Computed values

At the HSE06 level, an As vacancy near the pseudomorphic In0.5Ga0.5As/InP(001) interface (0.8 Å deep in In0.5Ga0.5As from interface 1, site coordinated by 1 Ga and 3 In) (remark: one site in one model; this method missed its lab check) shows an isotropic In-115 hyperfine coupling of the atom with the most spin (charge state +2) of 460.8 MHz.